{"formula": "Ta4ZnB", "sg": "#124", "xc": "GGA-PBEsol", "formation enthalpy [eV/atom]": -0.33}
{"formula": "SrRhBi", "sg": "P21/c", "xc": "r²SCAN", "formation enthalpy [eV/atom]": -0.64}